Calculated properties

crystal  case  functional  remark  result
SiHCl2 adsorbed on Si-terminated tetragonal WSi2(112) precovered with 14.5 O per nm²  1.24 nm² cell  rev-vdW-DF2  this method missed its lab check on clean surfaces; the surface itself rearranges; the layer rearranges into a higher form than its reference, and a lower one may exist; an adsorbed state may be short-lived; the layer has a lower arrangement that the search missed; may include a further rebuilding of the surface  formation energy (against HCl(g), SiH4(g) and H2(g)) -1.08 eV; change in adsorption energy from the clean surface (positive if weaker) 1.57 eV
HCOO coadsorbed with acac on Mo(110) (acac preadsorbed at 2.3 nm⁻²)  1.75 nm² cell, acac: acetylacetonate  optB88-vdW//rev-vdW-DF2  the same calculation in rev-vdW-DF2 missed its lab check on clean surfaces; the layer has a lower arrangement that the search missed  formation energy (against H2O(g), CH4(g) and H2(g)) 0.30 eV
interstitial O in amorphous In-Ga-Zn oxide (In:Ga:Zn = 3:2:1)  at a site where it rests at charge 0 as a peroxide ion, with O bonded to Ga at 1.89 Å, Ga at 2.06 Å, and O bonded to Ga at 2.08 Å, In at 2.15 Å, In at 2.34 Å, Fermi level at the conduction band minimum, against ½O2  DD-PBE0  a learned potential made the glass; not checked against measurements, and a related check on crystals missed; one site in one model  formation energy (charge -2) -1.62 eV
AlHCp adsorbed on Al/Cu-terminated θ-CuAl2(101)  -  optB88-vdW//rev-vdW-DF2  the same calculation in rev-vdW-DF2 missed its lab check; some starts fell apart, so it may be short-lived  formation energy (against Al(s), CH4(g) and H2(g)) 4.91 eV
interstitial carbon near the Si4O5N2/Si(001) heterointerface  0.7 Å into the Si from interface 2, bonded to 1 H + 3 Si at charge +2, bonded to 3 Si at charge -2, Fermi level at the VBM of Si, against graphite  r²SCAN  one site in one model; includes a wider rearrangement of the stack; its rebonding leaves an atom further out short of a bond; not converged with the cell's size; not checked against measurements  formation energy (charge -2) 4.22 eV
CH3CHOH adsorbed on Ru(0001) with a precoverage of 4.9 C2H5 nm⁻²  1.02 nm² surface supercell  rev-vdW-DF2  this method missed its lab check on clean surfaces; the layer has a lower arrangement that the search missed; the search may have missed a lower arrangement of the layer  formation energy (against CH4(g), H2O(g) and H2(g)) 1.82 eV; change in adsorption energy from the clean surface (positive if weaker) 0.59 eV
O vacancy near the interface of SiO2 on Si3N4 (model 2)  d = 5.4 Å from interface 1 into a-SiO2, local coordination 2 × Si, EF = EV (a-Si3N4), μ ref. O2 molecule  r²SCAN  one site in one model; the carrier is trapped on other atoms nearby; its rebonding leaves an atom further out short of a bond; not checked against measurements  formation energy (charge +1) 6.13 eV
interstitial O near the interface of amorphous ZrO2 on amorphous Al2O3  1.5 Å into the amorphous Al2O3 from interface 1, bonded to 1 Al + 3 Zr at charge +2, bonded to 3 Al + 1 Zr at charge -2, Fermi level at the VBM of amorphous ZrO2, against O2 molecules  HISS  one site in one model; the defect moves or rebonds away from this site; its depth differs with its charge; not checked against measurements  formation energy (charge +2) -2.64 eV; formation energy (charge +1) -0.65 eV